{"formula": "w-AlN", "case": "Ge–vacancy defect pair (Ge_Al–Vac_N), net spin moment: 0 μB for charge -2, 1 μB for charge -3", "xc": "r²SCAN", "remark": "such values missed their lab check", "emission FWHM at 0 K for hole capture in charge state -3 [eV]": 0.44}